First-principles data

Formula	Symmetry	Case	Theory	Remark	Result
intermetallic MgPt2Ni	P4/mmm, no. 123	-	PBEsol+DMFT	-	largest paramagnetic-state d-shell local moment at long times 0.419 μB; maximum instantaneous local moment of a d shell 1.033 μB
chromium phosphide CrP4	C2/c, no. 15	-	PBEsol+DMFT	-	largest paramagnetic-state d-shell local moment at long times 0.337 μB; maximum instantaneous local moment of a d shell 1.878 μB; QP mass enhancement 1.331
nickel tin antimonide Ni3Sn2Sb	Cmcm, no. 63	(100) face, 5.9 Å film	PBEsol+DMFT	-	largest paramagnetic-state d-shell local moment at long times 0.058 μB; maximum instantaneous local moment of a d shell 0.962 μB; QP mass enhancement 1.227
chromium iodide CrI3	P-31m, no. 162	neutral H at an interstitial site (H_{i}), 24-atom cell	PBEsol+DMFT	-	largest paramagnetic-state d-shell local moment at long times 3.533 μB; maximum instantaneous local moment of a d shell 3.692 μB
hafnium titanium nitride Hf6TiN7	R-3m, no. 166	N-site O (ON) (site 2 of 4), 14.3% O	PBEsol+DMFT	-	largest paramagnetic-state d-shell local moment at long times 0.107 μB; maximum instantaneous local moment of a d shell 1.439 μB
LaFeIn5	P4/mmm	Pb substituting for In (12-fold site), 1 in 20	PBEsol+DMFT	not the ground state	largest paramagnetic-state d-shell local moment at long times 1.496 μB; maximum instantaneous local moment of a d shell 2.191 μB
iron silicide Fe3Si	Fm-3m, no. 225	Si-site Au (AuSi), 1 in 8	PBEsol+DMFT	-	largest paramagnetic-state d-shell local moment at long times 2.397 μB; maximum instantaneous local moment of a d shell 2.650 μB
barium copper oxide Ba2CuO3	Immm, no. 71	Cu-site Ge (GeCu), 1 in 5	PBEsol+DMFT	doubtful: the run may have ended in a false, metastable or unconverged electronic or spin state	largest paramagnetic-state d-shell local moment at long times 0.014 μB; maximum instantaneous local moment of a d shell 0.271 μB
nickel platinum bismuth oxide NiPtBi2O8	P2/m, no. 10	Bi-site Sn (SnBi), 1 in 4	PBEsol+DMFT	-	largest paramagnetic-state d-shell local moment at long times 1.476 μB; maximum instantaneous local moment of a d shell 1.673 μB
intermetallic Sc4FeZn3(110)	P4/mmm, no. 123	6.8 Å film	PBEsol+DMFT	-	largest paramagnetic-state d-shell local moment at long times 0.754 μB; maximum instantaneous local moment of a d shell 1.874 μB; QP mass enhancement 1.210
Zr3NbC2N2	R-3m, no. 166	-	PBEsol+DMFT	-	largest paramagnetic-state d-shell local moment at long times 0.043 μB; maximum instantaneous local moment of a d shell 1.654 μB
molybdenum selenide MoSe2	Pa-3, no. 205	-	PBEsol+DMFT	-	largest paramagnetic-state d-shell local moment at long times 1.832 μB; maximum instantaneous local moment of a d shell 2.413 μB
manganese silver aluminum sulfide Mn2Ag2AlS6	C2/m, no. 12	(010) face, 10.1 Å film	PBEsol+DMFT	-	largest paramagnetic-state d-shell local moment at long times 3.548 μB; maximum instantaneous local moment of a d shell 3.722 μB
zirconium niobium oxide ZrNbO4	I4_1md, no. 109	(110) face, 9.6 Å film	PBEsol+DMFT	-	largest paramagnetic-state d-shell local moment at long times 0.163 μB; maximum instantaneous local moment of a d shell 1.490 μB
hafnium titanium telluride HfTi2Te6	P-31m, no. 162	-	PBEsol+DMFT	-	largest paramagnetic-state d-shell local moment at long times 0.132 μB; maximum instantaneous local moment of a d shell 1.533 μB; QP mass enhancement 1.131
palladium bismuth sulfide PdBiS	P2_13, no. 198	-	PBEsol+DMFT	-	largest paramagnetic-state d-shell local moment at long times 0.027 μB; maximum instantaneous local moment of a d shell 0.803 μB